DFT results

compound  space group  case  theory  change of the net moment by a vacancy [μB]
Bi3O2S3  I4/mmm  neutral sulfur-site vacancy  r2SCAN+D4  0.00